Computed values

At the DFT-PBEsol level, Hf3IrPdIn3 in P-6 (-2% biaxial strain in the (11-20) plane) shows a V/N of 19.1 Å³ per atom. At the rVV10 level, monoclinic SnReS₂Se₂ in Pm, #6 (at a pressure of 4 GPa) shows a V/N of 20.9 Å³ per atom.